Computed values

We ran HSE06 on Ti5MoSi2 (P-4m2) and found that its N(E) within ~0.2 eV of EF is 0.991 states/eV per atom.